{"compound": "clean (0001) surface of ruthenium", "system": "reaction Ru(tmm)(CO)3 → Ru(tmm)(CO)2* + CO* (Ru(tmm)(CO)3 = tricarbonyl(trimethylenemethane)ruthenium) at a full inhibitor layer of 1,2,4-triazole (bound by triazole → C2H3N3*; 3.8 per nm²), less one molecule per cell,, 1.57 nm² slab cell, gas phase at 10 Pa", "method": "transition-state theory on rev-vdW-DF2//r2SCAN+rVV10", "remark": "not checked against measurements; from a constrained structure, not a true saddle; the inhibitors move aside, over an unknown barrier; the top may be a constrained point on the way into the layer; with estimated vibrations", "log10 of the net rate per site in s⁻¹, ignoring competing reactions (150 °C)": 4.0, "log10 of the net rate per site in s⁻¹, ignoring competing reactions (250 °C)": 2.4, "log10 of the net rate per site in s⁻¹, ignoring competing reactions (350 °C)": -0.2}
{"compound": "Ag solute at the Σ9 (221)[1-10] STGB in bcc Mo", "system": "areal solute density 1.12 atoms/nm²", "method": "RPBE", "remark": "the same calculation in r2SCAN missed its lab check", "segregation energy from its most stable site in bulk Mo (negative if bound) (most stable site) [eV]": -1.01}
{"compound": "NH2/NH-terminated a-Si3N4 after NH2 → Br exchange at 1.7 sites/nm² (rearranged structure)", "system": "reaction NH2(surface) + HBr(g) → Br(surface) + NH3(g), 1.16 nm² slab cell", "method": "r2SCAN+rVV10", "remark": "not checked against measurements; its edge-sharing tetrahedra may be unusually reactive; one patch of a glass that a learned potential made", "mean reaction energy (from zero up to this coverage) [eV]": -0.45, "mean reaction energy (from 0.9 per nm² up to this coverage) [eV]": -0.39}
{"compound": "C2H2 on Al/Co-terminated CoAl(110)", "method": "rev-vdW-DF2", "zero-point energy change on adsorption [eV]": 0.08, "net Bader charge on the adsorbate [e]": -1.30, "work function change on adsorption (one adsorbate per 0.91 nm²) [eV]": -0.41, "highest harmonic wavenumber of the adsorbate [cm-1]": 2996}
{"compound": "Rh substituted at the Cu position in non-crystalline Cu50Zr50", "system": "mean of the per-site values", "method": "r²SCAN", "remark": "not checked against measurements; a learned potential made the glass; some hops end in hardly any well; sites were chosen for an easy hop of the host's atom", "barrier to hop into a neighbouring Cu vacancy [eV]": 0.86}
{"compound": "Os", "space_group": "P63/mmc, No. 194", "system": "O on an interstitial site at the deformation-type I2 stacking fault on (0001)", "method": "r²SCAN", "Bader charge of O (on the lowest site in the fault) [e]": -1.07, "distance from O to its nearest atom (on the lowest site in the fault) [Å]": 1.942, "Bader charge of O (far from the fault) [e]": -1.06, "distance from O to its nearest atom (far from the fault) [Å]": 1.894, "relaxation volume (far from the fault) [Å³]": 10.8}
{"compound": "intermetallic Y2Ni2Sn", "space_group": "Immm, No. 71", "system": "relaxed using the r2SCAN functional, a the shortest axis and c the longest", "method": "r²SCAN", "ballistic conductance per area (across the (111) plane) [×10¹⁵ S/m²]": 0.485}
{"compound": "hydroxyl-terminated wurtzite ZnO(0001) with bridging OH at a surface density of 5.6 nm⁻²", "system": "surface Zn atom (bonded to 3 O, and to O of the adsorbate; 1.3 Å below the adsorbate-free surface's top heavy atom; Zn-O 1.96 to 1.98 Å, Zn-adsorbate O 2.06 Å) beside intact adsorbed acetic acid, adsorption density 0.92 nm⁻²", "method": "HSE06 ΔSCF on r2SCAN+rVV10 geometries", "remark": "the slab has an unscreened polarization field; the slab's own field lowers the top's lines by roughly 0.2 eV against the substrate's; its calibration, in a metal, may not carry over; at best metastable, as a reacted form is lower; a bond of the surface opens", "core-level Zn 2p3/2 binding energy (from the vacuum level of the adsorbate-free surface, calibrated to one measured line) [eV]": 1024.51}
{"compound": "gas-phase reaction GaF2(OH) → GaF(OH) + F", "method": "a collision-limit estimate on ωB97M-V//PBE0-D3(BJ)", "remark": "not checked against measurements", "log10 of an upper bound on the high-pressure rate constant in s⁻¹ (200 °C)": -38.6, "log10 of an upper bound on the high-pressure rate constant in s⁻¹ (300 °C)": -28.9, "log10 of an upper bound on the high-pressure rate constant in s⁻¹ (400 °C)": -22.1}
{"compound": "clean (110) surface of tungsten", "system": "reaction Ru(EtCp)2 → C14H17Ru* + H* (by C-H scission; Ru(EtCp)2 = bis(ethylcyclopentadienyl)ruthenium) at a full inhibitor layer of butylphosphonic acid (bound by BuPO3H2 → PC4H10O3* + ½ H2; 5.4 per nm²), less one molecule per cell,, in-plane cell area 1.48 nm²", "method": "optB88-vdW//r2SCAN+rVV10", "remark": "not checked against measurements; the reference layer relaxed to a lower form", "reaction energy (from the separated reactants to the adsorbed products) [eV]": 0.95}
{"compound": "cyclo[C(CH2CH3)(SiH3)CHCHCHCH] on Si-terminated IrSi(011) (axes b < a < c)", "method": "optB88-vdW//rev-vdW-DF2", "remark": "the same calculation in rev-vdW-DF2 missed its lab check", "adsorption energy (negative if bound) [eV]": -1.67, "formation energy (against CH4(g), SiH4(g) and H2(g)) [eV]": 5.51}
{"compound": "the gas-phase oxidative addition Ni(PF3)3 + HCl → NiHCl(PF3)3", "method": "PW6B95-D3(BJ)//ωB97X-D3(BJ)", "remark": "the same calculation in ωB97M-V missed its lab check on transition metals' reaction enthalpies; the path may end in a higher isomer of the product", "reaction enthalpy at 298 K [kJ/mol]": -25.6}
{"compound": "gas-phase fragmentation [CH2FCF2]⁺ → [CF2]⁺ + CH2F", "system": "parent molecule: 1,1,2-trifluoroethyl radical", "method": "ωB97M-V//ωB97X-D3(BJ)", "remark": "not checked against measurements", "dissociation energy at 0 K [eV]": 5.54}
{"compound": "Cl on an Al site at the Σ7 (321)[-111] symmetric tilt grain boundary of CsCl-structured NiAl", "system": "Al-site substitution, d = 0.5 Å from the GB plane, GB area per solute 0.92 nm²", "method": "r²SCAN", "remark": "not checked against measurements; the solute relaxes over 1 Å off that site", "segregation energy from a substitutional site in bulk NiAl (negative if bound) [eV]": -1.68}
{"compound": "adsorbate-free α-Al2O3(0001)", "system": "ordered monolayer of the carboxylic acid C13H26O2 (R-COOH → RCOO* + H*, R = dodecyl, H* on a surface anion), Γ = 2.56 molecules nm⁻², 1/cell", "method": "rev-vdW-DF2", "remark": "this kind of calculation missed its lab check; such tilts were far too large", "tilt of the tails from the surface normal [degrees]": 61}
{"compound": "unsupported 6-cation-layer ZrO2 (110) slab cleaved from the tetragonal P42/nmc phase", "system": "indexing cell 3.6 Å × 3.6 Å × 5.2 Å, HCl uptake of 2 per 26 Å² per side", "method": "r2SCAN+rVV10", "remark": "not checked against measurements; it may have no barrier to the lower form; sensitive to the arrangement of H; only metastable; the k-mesh can miss a band edge", "electron affinity (from the bulk band edge, mean of both faces) [eV]": 4.39}